Calculated properties

| formula | space group | case | method | result |
|---|---|---|---|---|
| Fe2Co2Si | R-3m, rhombohedral | - | r2SCAN meta-GGA | magnetic moment 1.64 Bohr magnetons per atom |
| Mn2CuGa | P4/mmm | - | DFT-LDA | M_orb for the most magnetic atomic species 0.018 μ_B |
| Zr3TaMn8 | R3m, rhombohedral | ferromagnetic configuration | r2SCAN meta-GGA | magnetic moment 0.83 Bohr magnetons per atom |
| Cu2MoSe4 | I-42m, tetragonal | shear strain of +2.4% between the [100] and [001] directions | r2SCAN+rVV10 | strong-absorption onset (α = 10 μm⁻¹) 1.628 eV; spectral reflectance at 589 nm 34.45 %; refractive index at a wavelength of 589 nm 3.331; extinction coefficient at 589 nm 1.252; refractive index at a wavelength of 193 nm 1.614; extinction coefficient at 193 nm 0.994 |